Simulation summary

wolframite-type MgWO4 (No. 13), (010)-oriented surface, film thickness 17.3 Å
functional: PBE
conduction band minimum below the vacuum level: 3.52 eV

WC-type NbN
functional: r2SCAN+rVV10
remark: doubtful: it includes the strain energy of another functional's geometry
formation energy: -1.46 eV atom⁻¹
measured: NbN (hexagonal): formation enthalpy = -56.8 kcal/mol

orthorhombic TaWMo2P4 (No. 38), neutral antisite tungsten on the molybdenum sublattice (site 1 of 2), 24-atom supercell, elemental reference states
functional: PBEsol
formation energy: 0.45 eV

trigonal Sc2Ge2Se5 (No. 164), atomically thin sheet, thickness of 2 layers
functional: rev-vdW-DF2
ionisation energy: 5.99 eV

Ga6Al2TeSe7 (P3m1), Si substituting for Al (site 2 of 2), 25% Si
functional: PBE+D3(BJ)
remark: doubtful
net μ_spin per cell: 0.199 Bohr magnetons
largest single-site spin moment (m_max): 0.020 Bohr magnetons

MgCd3Zn2S6 (P3m1), neutral Zn vacancy (site 2 of 2), 36-atom cell
functional: PBE
average outward breathing displacement of the defect's nearest neighbours: 0.116 Å
largest displacement magnitude among host-lattice atoms: 0.240 Å

trigonal In2Ga3AlP6 (No. 156), neutral gallium vacancy defect (site 3 of 3), 36-atom host supercell
functional: PBEsol
remark: doubtful
net μ_spin per cell: 0.125 Bohr magnetons
largest single-site spin moment (m_max): 0.035 Bohr magnetons

TiTaSiGe (Pmmn), (100) surface, 7.2 Å film
functional: PBE
DOS within ~0.2 eV of E_F: 0.560 states/eV per atom